Simulation summary

SiF2 on an amorphous HfO2 film surface with [OH] = 6.7 nm⁻², coverage 0.84 × 10¹⁴ cm⁻², molecular state by r²SCAN+rVV10 (remark: one small patch, and a learned potential made the glass) -> shortest bond from adsorbate F to surface Hf 2.45 Å, shortest bond from adsorbate Si to surface O 1.79 Å, smallest H-acceptor separation among surface-donated O-H···F hydrogen bonds 1.88 Å, maximum change in Si–F bond length upon adsorption 0.124 Å